DFT results

GGA-PBEsol run on L10 FeNi, (110) facet, 7.0 Å thick film finished: DOS near E_F (about ±0.2 eV) = 1.038 states/eV per atom, spin polarization P close to the Fermi level = -71.64 %, largest atomic spin magnetic moment = 2.891 μB
r²SCAN run on IrRh3 in Pmmm, (110) surface, 10.9 Å film (remark: doubtful) finished: DOS near E_F (about ±0.2 eV) = 1.318 states/eV per atom
r²SCAN+SOC run on Ir2Ni in Pnma, (001) facet, 3.9 Å thick film finished: DOS near E_F (about ±0.2 eV) = 0.993 states/eV per atom, largest atomic spin magnetic moment = 0.922 μB, maximum absolute m_orb over all atomic sites = 0.056 μB
r²SCAN+SOC run on CaTl3 in Pm-3m, (111) surface, 11.0 Å film (remark: doubtful) finished: DOS near E_F (about ±0.2 eV) = 0.535 states/eV per atom